DFT results

Task: estimate the rev-vdW-DF2 result for SiHCl3* dissociation to SiCl3* + H* on the (111) face of Si-terminated CoSi2 carrying 1.3 ⁱPr-amd per nm² (1.49 nm² cell, iPr-amd: N,N'-diisopropylacetamidinate) (remark: this method missed its lab check on clean surfaces' barriers; the clean surface's cell may differ in width).
Answer: ΔEa,app (covered − clean), with gas-phase reference states 0.18 eV

Task: estimate the RPBE//rev-vdW-DF2 result for the reaction ScCp2Cl* → Sc(cyclo[CCHCHCHCH])CpCl* + H* on Al/Sc-terminated Al3Sc(111) precovered with 10.3 Sc per nm² (2.03 nm² cell) (remark: the surface itself rearranges; it binds differently on the clean surface).
Answer: ΔEa,app (covered − clean), with gas-phase reference states -1.73 eV

Q: What does rev-vdW-DF2 give for the reaction AlH3(N(CH3)3)* → AlH2(N(CH3)3)* + H* on Ir(111) precovered with 6.8 Cl per nm² (1.03 nm² cell) (remark: this method missed its lab check on clean surfaces' barriers; the saddle has no imaginary mode on a rigid slab; the clean surface's value is doubtful)?
A: The ΔEa,app (covered − clean), with gas-phase reference states is -0.21 eV.

Task: estimate the RPBE//rev-vdW-DF2 result for the reaction SiHCl3* → SiCl3* + H* on Si-terminated IrSi(011) (axes b < a < c) precovered with 5.1 F per nm² (1.57 nm² cell).
Answer: ΔEa,app (covered − clean), with gas-phase reference states 0.60 eV

Task: estimate the r2SCAN+rVV10//rev-vdW-DF2 result for the reaction MoO2(acac)2* → MoO2(acac)* + acac* on Mo(110) precovered with 1.1 acac per nm² (1.75 nm² cell, acac: acetylacetonate) (remark: the same calculation in rev-vdW-DF2 missed its lab check on clean surfaces' barriers; the barrier may be far too high, as the path may not begin at the reactant's lowest pose; the search may have missed a lower arrangement of the layer; the clean surface's value is doubtful).
Answer: ΔEa,app (covered − clean), with gas-phase reference states 0.24 eV

Task: estimate the rev-vdW-DF2 result for the reaction Ni(CH2CHCH2)(Cp)* → Ni(Cp)* + CH2CHCH2* on Ni-terminated δ-Ni2Si(100) (axes b < a < c) precovered with 2.9 N(CH3)2 per nm² (1.05 nm² cell) (remark: this method missed its lab check on clean surfaces' barriers; the surface itself rearranges; the layer rearranges into a higher form than its reference, and a lower one may exist; it binds differently on the clean surface; the clean surface's value is doubtful).
Answer: ΔEa,app (covered − clean), with gas-phase reference states 2.50 eV

Task: estimate the r2SCAN+rVV10//rev-vdW-DF2 result for the elementary step Ni(CO)4* → Ni(CO)3* + CO* on NiAl(110) (Al/Ni termination) precovered with 6.4 CO per nm² (0.94 nm² cell) (remark: the same calculation in rev-vdW-DF2 missed its lab check on clean surfaces' barriers; the clean surface was searched harder than the layer; it binds differently on the clean surface; the clean surface's value is doubtful).
Answer: ΔEa,app (covered − clean), with gas-phase reference states 1.89 eV

Task: estimate the RPBE//rev-vdW-DF2 result for the reaction TiCl4* → TiCl3* + Cl* on Al-terminated γ-TiAl(110) precovered with 3.7 CH3CH(CH2)CH3 per nm² (1.37 nm² cell) (remark: the barrier may be too high, as the path starts above the reactants' lowest state; the surface itself rearranges; the layer rearranges into a higher form than its reference, and a lower one may exist; may include a further rebuilding of the surface).
Answer: ΔEa,app (covered − clean), with gas-phase reference states 2.66 eV

Q: What does RPBE//rev-vdW-DF2 give for the reaction Ti(N(CH3)2)2Cl2* → Ti(CH3NCH2)(N(CH3)2)Cl2* + H* on Si-terminated C54-TiSi2(111) precovered with 13.9 H per nm² (1.36 nm² cell) (remark: the surface itself rearranges; may include a further rebuilding of the surface; it binds differently on the clean surface)?
A: The ΔEa,app (covered − clean), with gas-phase reference states is 0.47 eV.

Q: What does rev-vdW-DF2 give for the reaction WF6* → WF5* + F* on Si-terminated tetragonal WSi2(112) precovered with 3.2 N(CH3)2 per nm² (1.24 nm² cell) (remark: this method missed its lab check on clean surfaces' barriers; the clean surface's value is doubtful; it binds differently on the clean surface)?
A: The ΔEa,app (covered − clean), with gas-phase reference states is 0.18 eV.

Task: estimate the RPBE//rev-vdW-DF2 result for the reaction Rh(acac)(cod)* → Rh(cyclo[CH2CH2CHCHCH2CHCHCH])(acac)* + H* on Rh(211) precovered with 7.9 O per nm² (1.78 nm² cell, acac: acetylacetonate, cod: 1,5-cyclooctadiene) (remark: the barrier may be too high, as the path starts above the reactants' lowest state; the surface itself rearranges; the clean surface was searched harder than the layer; it binds differently on the clean surface).
Answer: ΔEa,app (covered − clean), with gas-phase reference states 1.50 eV

Q: What does r2SCAN+rVV10//rev-vdW-DF2 give for the decomposition of SiH3N(CH3)2* to SiH2N(CH3)2* + H* over silicon-terminated Mo3Si(110) with preadsorbed bromine (7.4 atoms/nm²) (1.35 nm² cell) (remark: the same calculation in rev-vdW-DF2 missed its lab check on clean surfaces' barriers; getting through the layer probably has a higher barrier; it binds differently on the clean surface)?
A: The ΔEa,app (covered − clean), with gas-phase reference states is 2.72 eV.

Q: What does rev-vdW-DF2 give for H abstraction from CH3CH2OH* forming CH2CH2OH* and H* on Ru(0001) functionalized with 2.5 acac per nm² (1.59 nm² cell, acac: acetylacetonate) (remark: this method missed its lab check on clean surfaces' barriers; the clean surface's cell may differ in width)?
A: The ΔEa,app (covered − clean), with gas-phase reference states is 0.06 eV.

Q: What does optB88-vdW//rev-vdW-DF2 give for SiH4* dissociation to SiH3* + H* on the Ru/Si termination of CsCl-type RuSi(110), O-precovered at 13.4 nm⁻² (0.97 nm² cell) (remark: the same calculation in rev-vdW-DF2 missed its lab check on clean surfaces' barriers; the layer has a lower arrangement that the search missed; the surface itself rearranges; counts from the reactant's rearranged layer; the top may be too high, as its layer is in a higher form than the reactant's; may include a further rebuilding of the surface; DFT didn't follow the whole path; an earlier saddle may be higher; it binds differently on the clean surface)?
A: The ΔEa,app (covered − clean), with gas-phase reference states is 1.38 eV.

Q: What does RPBE//rev-vdW-DF2 give for Si2H6(ads) → SiH3SiH2(ads) + H(ads) on Si-terminated TaSi2(10-12), CH3-precovered at 7.9 nm⁻² (1.53 nm² cell) (remark: the layer has a lower arrangement that the search missed; the layer rearranges into a higher form than its reference, and a lower one may exist; the barrier may be too low, as DFT didn't follow the whole path; it binds differently on the clean surface; the clean surface's value is doubtful)?
A: The ΔEa,app (covered − clean), with gas-phase reference states is 1.60 eV.

Q: What does rev-vdW-DF2 give for the reaction Al(CH3)2Cl* → Al(CH3)Cl* + CH3* on Al-terminated Al3Ta(110) precovered with 8.6 CH3 per nm² (1.4 nm² cell) (remark: this method missed its lab check on clean surfaces' barriers; the layer has a lower arrangement that the search missed; the layer rearranges into a higher form than its reference, and a lower one may exist; the clean surface was searched harder than the layer; it binds differently on the clean surface; the clean surface's value is doubtful)?
A: The ΔEa,app (covered − clean), with gas-phase reference states is 3.43 eV.

Task: estimate the r2SCAN+rVV10//rev-vdW-DF2 result for the reaction RuCl2(CO)3* → RuCl2(CO)2* + CO* on Al-terminated RuAl(100) precovered with 5.6 CH3 per nm² (1.07 nm² cell) (remark: the same calculation in rev-vdW-DF2 missed its lab check on clean surfaces' barriers; the layer rearranges into a higher form than its reference, and a lower one may exist; it binds differently on the clean surface).
Answer: ΔEa,app (covered − clean), with gas-phase reference states 2.01 eV

Q: What does optB88-vdW//rev-vdW-DF2 give for the transfer of one hydrogen atom from Co(CH2CHCH2)(CO)3* to the surface, leaving Co(CH2CHCH)(CO)3*, on CoSi(100) (Co/Si-terminated, 3.8 preadsorbed CO/nm²) (1.56 nm² cell) (remark: the same calculation in rev-vdW-DF2 missed its lab check on clean surfaces' barriers; the clean surface was searched harder than the layer; the clean surface's value is doubtful; the clean surface's cell may differ in width; it binds differently on the clean surface)?
A: The ΔEa,app (covered − clean), with gas-phase reference states is 0.44 eV.

Q: What does optB88-vdW//rev-vdW-DF2 give for the reaction H2* → 2 H* on Al/Ir-terminated IrAl(110) precovered with 3.9 Al per nm² (1.02 nm² cell) (remark: the same calculation in rev-vdW-DF2 missed its lab check on clean surfaces' barriers; the clean surface's value is doubtful; it binds differently on the clean surface)?
A: The ΔEa,app (covered − clean), with gas-phase reference states is 1.04 eV.

Q: What does rev-vdW-DF2 give for NbCl5(ads) → NbCl4(ads) + Cl(ads) on Si-terminated NbSi2(10-12), CH3-precovered at 6.5 nm⁻² (1.53 nm² cell) (remark: this method missed its lab check on clean surfaces' barriers; the surface itself rearranges; the layer rearranges into a higher form than its reference, and a lower one may exist; may include a further rebuilding of the surface; getting through the layer probably has a higher barrier; it binds differently on the clean surface)?
A: The ΔEa,app (covered − clean), with gas-phase reference states is 2.29 eV.

Q: What does RPBE//rev-vdW-DF2 give for the reaction Cu(Me-amd)* → Cu* + Me-amd* on Al-terminated θ-CuAl2(001) precovered with 2.2 Me-amd per nm² (1.83 nm² cell, Me-amd: N,N'-dimethylacetamidinate) (remark: the layer has a lower arrangement that the search missed; the saddle has no imaginary mode on a rigid slab; the surface itself rearranges; the clean surface was searched harder than the layer; the clean surface's cell may differ in width; the top lies below the separated reactants or products)?
A: The ΔEa,app (covered − clean), with gas-phase reference states is 0.91 eV.

Task: estimate the r2SCAN+rVV10//rev-vdW-DF2 result for the reaction Si2Cl6* → 2 SiCl3* on Si-terminated tetragonal MoSi2(112) precovered with 3.0 (Cp) per nm² (1.65 nm² cell) (remark: the same calculation in rev-vdW-DF2 missed its lab check on clean surfaces' barriers; the surface itself rearranges; the layer rearranges into a higher form than its reference, and a lower one may exist; the search may have missed a lower arrangement of the layer; the clean surface's value is doubtful; DFT didn't follow the whole path; the clean surface's cell may differ in width; further bonds break past the saddle).
Answer: ΔEa,app (covered − clean), with gas-phase reference states 1.66 eV

Task: estimate the rev-vdW-DF2 result for Ni(CH2CHCH2)2* dissociation to Ni(CH2CHCH2)(CH2CHCH)* and H* on the Ni/Si-terminated NiSi(111) surface at a preadsorbed Ni coverage of 7.8 nm⁻² (1.16 nm² cell) (remark: this method missed its lab check on clean surfaces' barriers; the barrier may be far too high, as the path may not begin at the reactant's lowest pose; a lower path, on which other bonds change too, may exist; it binds differently on the clean surface).
Answer: ΔEa,app (covered − clean), with gas-phase reference states -0.80 eV

Q: What does rev-vdW-DF2 give for the decomposition of surface-bound SiH2Cl2 to surface-bound SiHCl2 and H on Si-terminated MnP-type RhSi(011) (b < a < c) bearing a Cl precoverage of 8.8 per nm² (1.58 nm² cell) (remark: this method missed its lab check on clean surfaces' barriers; it binds differently on the clean surface)?
A: The ΔEa,app (covered − clean), with gas-phase reference states is 0.96 eV.